crystal, space group, functional, result
Li(H2SO4)3(HSO4), P1, r2SCAN+rVV10, hole mass (at 3° from [1−10]) 19 m_e
C4H2N4S4, C2/c, r2SCAN+rVV10, hole mass (along c) 7.2 m_e; hole mass (normal to the bc plane) 8.7 m_e; hole mass (along b) 11 m_e
Mg4TeSe3, R3m, r2SCAN+rVV10, hole mass (in the ab plane) 0.70 m_e
C14H18N12NiO8, P-1, r2SCAN+rVV10, hole mass (at 17° from [1−1−1]) 30 m_e
Sr2NdBiO6, P21/c, r²SCAN, hole mass (along b) 3.5 m_e; hole mass (at 8° from the normal to the ab plane) 3.6 m_e; hole mass (at 8° from a) 4.8 m_e
Rb2KZnBr5, I4/mcm, r2SCAN+rVV10, hole mass (in the ab plane) 3.7 m_e; hole mass (along c) 4.7 m_e
Rb2NaRh3F12, R-3m, r²SCAN, hole mass (in the ab plane) 6.4 m_e; hole mass (along c) 29 m_e
C13H12N2O4S2, P-1, r2SCAN+rVV10, hole mass (at 19° from b) 1.9 m_e; hole mass (at 26° from [1−10]) 2.3 m_e
CH8AsN3O4, P21/c, r2SCAN+rVV10, hole mass (along b) 19 m_e; hole mass (along c) 24 m_e
BeAlF5, C2/c, r²SCAN, hole mass (along [101]) 3.7 m_e; hole mass (along [10−1]) 4.6 m_e; hole mass (along b) 9.5 m_e
Ac2InSbO7, Imma, r²SCAN, hole mass (along a) 0.72 m_e; hole mass (along b) 1.6 m_e; hole mass (along c) 2.9 m_e
Cs7Co4Se8, C2/c, r2SCAN+rVV10, hole mass (along b) 22 m_e